Calculated properties

Within PBE0-D3(BJ)/SMD//B3LYP-D4 with 12 explicit outer waters, the aqueous half-reaction [Fe(NH3)4(H2O)2]³⁺ + e⁻ ⇌ [Fe(NH3)4(H2O)2]²⁺ (remark: the method's mean absolute error on like measurements is 0.19 V; a species may have a lower form) is found to have a standard reduction potential vs SHE of 0.89 V.
Within r²SCAN-D4/SMD//B3LYP-D4 with 12 explicit outer waters, the aqueous half-reaction [MoOCl(OH)2(H2O)2] + H⁺ + e⁻ ⇌ [MoCl(OH)3(H2O)2] (remark: the method's mean absolute error on like measurements is 0.30 V) is found to have a standard reduction potential vs SHE of -0.41 V.
Within DLPNO-CCSD(T)/CBS//B3LYP-D4 plus ωB97M-V/SMD solvation with no outer waters, the 2H⁺/2e⁻ reduction of [SnF2(OH)3(H2O)]⁻ to [SnF2(OH)]⁻ and 3 H2O in water (remark: the same calculation in ωB97M-V/SMD missed its lab check; the method's mean absolute error on like measurements is 0.29 V) is found to have a standard reduction potential vs SHE of 0.27 V.
the aqueous half-reaction [MoOF3(OH)(H2O)]⁻ + H⁺ + e⁻ ⇌ [MoF3(OH)2(H2O)]⁻ was studied in r²SCAN-D4/SMD//B3LYP-D4 with no outer waters (remark: the same calculation in ωB97M-V/SMD missed its lab check; the method's mean absolute error on like measurements is 0.26 V), where its standard reduction potential vs SHE equals -0.71 V.